## reaction Ir(EtCp)* + H* → Ir* + EtCpH* on Ir(211), EtCpH: 1-ethylcyclopentadiene
rev-vdW-DF2 results
remark: the saddle is only one stage's, and another may be higher; DFT didn't follow the whole path
dTS(Ir-C), breaking bond: 2.16 angstrom
forming C-H bond distance at the TS: 1.51 angstrom
TS imaginary mode frequency with a frozen slab (absolute value): 763 cm-1
net atomic Bader charges summed over the adsorbate in the transition state: 0.05 e
ZPVE correction to the forward barrier height: -0.06 eV